First-principles data

Q: What does MACE-MPA-0 (machine-learned potential) give for monoclinic In3La6PSe2 (C2/m, no. 12)?
A: The formation energy is -1.12 eV/atom.

Task: estimate the r2SCAN meta-GGA result for orthorhombic Ni2Co2Hf3Si5 (Pmm2, no. 25).
Answer: formation energy -0.58 eV/atom

Q: What does DFT (PBEsol) give for tetragonal Mo5W2Ta (P4/mmm, no. 123)?
A: The formation energy is -0.08 eV/atom.

Task: estimate the DFT (PBEsol) result for Sb5GaP5As (Pmm2).
Answer: formation energy 0.27 eV/atom

Q: What does DFT (PBEsol) give for CdHg2ZnS4 (P1)?
A: The formation energy is -0.43 eV/atom.

Task: estimate the r2SCAN+D3(BJ) result for rhombohedral SnTiZrS6 (R3, no. 146).
Answer: formation energy -1.27 eV/atom

Q: What does WC give for tetragonal Tl3SeO4F (I4/mcm, no. 140) (remark: doubtful: it includes the strain energy of another functional's geometry)?
A: The formation energy is -0.81 eV/atom.

Task: estimate the DFT (PBEsol) result for orthorhombic GaCoFe14 (Cmmm, no. 65).
Answer: formation energy -0.03 eV/atom

Q: What does r2SCAN+rVV10 give for orthorhombic MoZrHf2N2 (Amm2, no. 38)?
A: The formation energy is -1.15 eV/atom.

Q: What does WC give for Ba2PtNiSb2 (P-6m2)?
A: The formation energy is -0.76 eV/atom.

Q: What does PET-OMat-S (machine-learned potential) give for Mg2CdZnS4 (P1)?
A: The formation energy is -1.07 eV/atom.

Task: estimate the DFT (PBEsol) result for hexagonal Cu3CaSi2 (P6/mmm, no. 191).
Answer: formation energy -0.26 eV/atom

Task: estimate the MACE-MPA-0 (machine-learned potential) result for monoclinic In5AlP4Sb2 (Cm, no. 8).
Answer: formation energy -0.21 eV/atom

Task: estimate the HSE06 hybrid DFT result for cubic RhVTe (F-43m, no. 216) (remark: doubtful: it includes the strain energy of another functional's geometry).
Answer: formation energy -0.67 eV/atom

Task: estimate the r2SCAN meta-GGA result for rhombohedral Sn3Ge7Pb6 (R3m, no. 160).
Answer: formation energy 0.19 eV/atom

Q: What does HSE06 hybrid DFT give for orthorhombic gallium orthovanadate (Cmcm, no. 63)?
A: The formation energy is -2.23 eV/atom.

Q: What does r2SCAN+rVV10 give for tetragonal AuPtTaMg (P4mm, no. 99) (remark: doubtful: it includes the strain energy of another functional's geometry)?
A: The formation energy is -0.52 eV/atom.

Task: estimate the HSE06 hybrid DFT result for CaMg5As4 (P-3m1).
Answer: formation energy -0.91 eV/atom

Q: What does DFT-LDA give for monoclinic CdSnMg2S4 (C2/m, no. 12) (remark: doubtful: it includes the strain energy of another functional's geometry)?
A: The formation energy is -1.03 eV/atom.

Q: What does DFT (PBEsol) give for tetragonal CdPb4Te5 (I4/mmm, no. 139)?
A: The formation energy is -0.34 eV/atom.

Q: What does DFT (PBEsol) give for tetragonal Ni2PdTa (P4/mmm, no. 123)?
A: The formation energy is -0.24 eV/atom.

Q: What does RPA@PBEsol give for ZrRhPdCu (Pmmm) (remark: doubtful: it includes the strain energy of another functional's geometry)?
A: The formation energy is -0.66 eV/atom.

Task: estimate the MACE-MPA-0 (machine-learned potential) result for Ca4Al2Ge2AsP (Pm).
Answer: formation energy -0.76 eV/atom

Task: estimate the HSE06 hybrid DFT result for tetragonal SnAu3 (I4/mmm, no. 139) (remark: doubtful: it includes the strain energy of another functional's geometry).
Answer: formation energy -0.03 eV/atom

Experiment gives HgCl2 (Pnma) a formation enthalpy of -224 kJ/mol (298 K).
Task: estimate the r2SCAN+D3(BJ) result for HgCl2 (P-3m1).
Answer: formation energy -0.77 eV/atom

Task: estimate the r2SCAN meta-GGA result for orthorhombic Zn8SeTe7 (Pmm2, no. 25).
Answer: formation energy -0.59 eV/atom

Q: What does HSE06 hybrid DFT give for rhombohedral RhYH6 (R-3m, no. 166) (remark: doubtful: it includes the strain energy of another functional's geometry)?
A: The formation energy is -0.51 eV/atom.

Task: estimate the BLYP result for rhombohedral Co3WSi4 (R3, no. 146).
Answer: formation energy -0.10 eV/atom

Q: What does DFT (PBEsol) give for monoclinic Al4Ga3InAs8 (C2, no. 5)?
A: The formation energy is -0.35 eV/atom.

Task: estimate the HSE06 hybrid DFT result for Sn2Ge3Si3 (Amm2) (remark: doubtful: it includes the strain energy of another functional's geometry).
Answer: formation energy 0.11 eV/atom

Q: What does vdW-DF2 give for tetragonal ZnCdSn2Se4 (I-42m, no. 121)?
A: The formation energy is -0.45 eV/atom.

Task: estimate the WC result for tetragonal Ni2CaSb2 (I4/mmm, no. 139) (remark: doubtful: it includes the strain energy of another functional's geometry).
Answer: formation energy -0.51 eV/atom